transition-state theory on optB88-vdW//r2SCAN+rVV10 (no better than guessing on published processes) gives the initial uptake of bis(ethylbenzene)molybdenum with no inhibitor on bare Mo(110) versus 4H-SiC(0001), with one OH on each top Si atom (p_precursor = 10 Pa) (remark: r2SCAN+rVV10 missed its lab check on sticking probabilities; first steps on ideal surfaces, not a film's selectivity; this approach missed its lab check on selectivity; uptake on Mo(110) may be too high; uptake on hydroxylated SiC is rough) a log₁₀ of the uptake-rate ratio of Mo(110) to hydroxylated SiC at 150 °C of 18.8, a log₁₀ of the uptake-rate ratio of Mo(110) to hydroxylated SiC at 250 °C of 16.1 and a log₁₀ of the uptake-rate ratio of Mo(110) to hydroxylated SiC at 350 °C of 14.3.